Computed values

compound & symmetry & case & theory & remark & result \\
\hline
NbO & Pm-3m & -1% biaxial strain in the (001) plane & PBEsol & - & electronic density of states near the Fermi level (within about 0.2 eV) 0.369 states/eV per atom; strain energy per atom 4.970 meV atom⁻¹; average of the two in-plane principal stresses (tension taken as positive) -6.793 GPa \\
CsCl-type osmium monosilicide & - & +3% shear, axes [110] and [001] & optB88-vdW & doubtful & electronic density of states near the Fermi level (within about 0.2 eV) 0.142 states/eV per atom \\
Pb3 Si3 Sn2 & Pm & ε$_{biax}$ = -2.4% in the (001) plane & SCAN & - & electronic density of states near the Fermi level (within about 0.2 eV) 0.399 states/eV per atom \\
La1 Ni2 Si2 & I4/mmm & lattice parameters set to LaNi$_{2}$Ge$_{2}$ values & rVV10 & - & electronic density of states near the Fermi level (within about 0.2 eV) 0.807 states/eV per atom \\
Hf1 Mo2 N4 W1 & P3m1 & under 2.5 GPa pressure & r2SCAN & - & electronic density of states near the Fermi level (within about 0.2 eV) 0.343 states/eV per atom \\
Cr1 Pt1 Se4 & P$\bar{3}$m1 & - & rev-vdW-DF2 & - & electronic density of states near the Fermi level (within about 0.2 eV) 0.375 states/eV per atom; DOS spin polarization near E$_{F}$ 57.34 %; largest atomic spin magnetic moment 2.711 μ_B \\
Bi1 C2 V1 & P3m1 & - & LDA & - & electronic density of states near the Fermi level (within about 0.2 eV) 0.494 states/eV per atom \\
ordered NiSi$_{0.25}$Ge$_{0.75}$ & Pm & uniaxially strained by +2% along [010] & r2SCAN & - & electronic density of states near the Fermi level (within about 0.2 eV) 0.266 states/eV per atom; strain energy per atom 2.126 meV atom⁻¹; uniaxial normal stress (compression negative) 2.410 GPa \\
ordered ZnS$_{0.5}$Se$_{0.5}$ & P4/nmm & - & r2SCAN & - & electronic density of states near the Fermi level (within about 0.2 eV) 0.156 states/eV per atom \\
In5 Zn1 & R32 & - & optB88-vdW & - & electronic density of states near the Fermi level (within about 0.2 eV) 0.473 states/eV per atom \\
Co1 Ir1 Si4 & R$\bar{3}$m & - & WC & - & electronic density of states near the Fermi level (within about 0.2 eV) 0.342 states/eV per atom \\
Ge3 Mo1 Si3 W2 & Cm & ε$_{biax}$ = -1.5% in the (001) plane & rev-vdW-DF2 & - & electronic density of states near the Fermi level (within about 0.2 eV) 0.160 states/eV per atom \\
ordered Sn$_{0.25}$Ge$_{0.625}$Si$_{0.125}$ & R3m & - & SCAN & doubtful & electronic density of states near the Fermi level (within about 0.2 eV) 0.040 states/eV per atom \\
ordered Hf$_{0.5}$Ti$_{0.5}$B & P2$_{1}$/m & - & PBEsol & - & electronic density of states near the Fermi level (within about 0.2 eV) 0.513 states/eV per atom \\
Ag1 Cd1 Cu1 & Imma & uniaxially strained by +1.5% along [001] & PBE+SOC & - & electronic density of states near the Fermi level (within about 0.2 eV) 0.349 states/eV per atom \\
Ge1 Ir3 Si2 Ti3 & P$\bar{6}$ & ε$_{biax}$ = -2% in the (0001) plane & rSCAN & - & electronic density of states near the Fermi level (within about 0.2 eV) 0.557 states/eV per atom \\
titanium aluminide & P$\bar{6}$m2 & - & PBE & - & electronic density of states near the Fermi level (within about 0.2 eV) 1.283 states/eV per atom; mean carrier speed at the Fermi energy 2.897 10⁵ m/s \\
B4 C4 Sr1 Zr1 & P4/m & - & r2SCAN & - & electronic density of states near the Fermi level (within about 0.2 eV) 0.091 states/eV per atom \\
Ga1 P2 Sb1 & P$\bar{4}$m2 & - & PBE & - & electronic density of states near the Fermi level (within about 0.2 eV) 0.456 states/eV per atom; mean carrier speed at the Fermi energy 5.142 10⁵ m/s \\
TiIrO4 & I-4m2 & +2% uniaxial strain along [110], other dimensions held & SCAN & - & electronic density of states near the Fermi level (within about 0.2 eV) 0.604 states/eV per atom \\
2H Cu$_{3}$Al martensite & - & ε$_{biax}$ = +0.5% in the (010) plane & PBE & - & electronic density of states near the Fermi level (within about 0.2 eV) 0.332 states/eV per atom; strain energy per atom 0.273 meV atom⁻¹; average of the two in-plane principal stresses (tension taken as positive) 1.131 GPa \\
copper indium oxide & P4mm & - & PBEsol & - & electronic density of states near the Fermi level (within about 0.2 eV) 0.299 states/eV per atom; mean carrier speed at the Fermi energy 5.670 10⁵ m/s \\
B1 Nb1 Ru1 & P$\bar{6}$2m & uniaxially strained by +3% along [11$\bar{2}$0] & r2SCAN & - & electronic density of states near the Fermi level (within about 0.2 eV) 0.626 states/eV per atom \\
Co3 Cu2 & Immm & uniaxially strained by -1.6% along [100] & LDA & - & electronic density of states near the Fermi level (within about 0.2 eV) 1.085 states/eV per atom; DOS spin polarization near E$_{F}$ -64.54 %; largest atomic spin magnetic moment 1.449 μ_B; strain energy per atom 2.352 meV atom⁻¹; uniaxial normal stress (compression negative) -4.318 GPa \\